- La3GeS2 (Immm), (001) surface, 6.3 Å film: rMS-RPBEl (remark: doubtful: it includes the strain energy of another functional's geometry) surface energy 0.8 J/m2
- Hf2ZrSn2Se10 (P-3m1), neutral vacant selenium site (site 4 of 5), 45-atom cell: r2SCAN+D3(BJ) (remark: doubtful: the moment doesn't fit the electron count, so bands are partly filled on this k-mesh) net spin moment of the cell 1.861 μB, largest spin moment on one atom 0.346 μB
- TaPtSe3Te (Cm), two-dimensional (2D) nanosheet, 4 layers: MS0 calculated band gap 0.0 eV
- Hg2Zn5Se2Te5 (P1), neutral Hg vacancy (next to 1 Se and 3 Te), 28-atom cell, from the pure elements: MACE-MPA-0 (machine-learned potential) formation energy 0.8 eV
- (010)-oriented Ti3Pt2PdZn2Al surface (Amm2), 19.3 Å film: r2SCAN+SOC work function 4.5 eV
- LaNiZn (P-62m): PBEsol+DMFT largest lasting moment of a d shell in the paramagnet 0.050 μB, largest instantaneous moment of a d shell 0.988 μB, mass enhancement of the quasiparticles 1.108
- 3R-ScCuO2, tantalum substituting for copper, 1 in 7: LDA (remark: doubtful: it includes the strain energy of another functional's geometry) substitution energy 1.0 eV
- CuGe2P3 (Cc): PET-OMAD-S (machine-learned potential) shear modulus (Hill average) 42.45 GPa, Young's modulus (Hill average) 109.5 GPa, Poisson's ratio (Hill average) 0.290, longitudinal speed of sound in a polycrystal 5.705 km/s, transverse speed of sound in a polycrystal 3.104 km/s, elastic Debye temperature 386.7 K; vs measured: CuGe2P3 (phase not stated): Debye temperature = 429 K (from elastic constants)